{"compound": "SrCuSi2", "space_group": "Cmcm", "method": "DFT (LDA)", "density of states within about 0.4 eV of the Fermi level [states/eV per atom]": 0.351}